First-principles data

Crystal, Symmetry, Functional, Calculated least direct gap [eV], Calculated band gap with spin-orbit coupling [eV], Calculated least direct gap with spin-orbit coupling [eV]
Cd4TeSe3, P-43m, HSE06, 1.40, 1.21, 1.21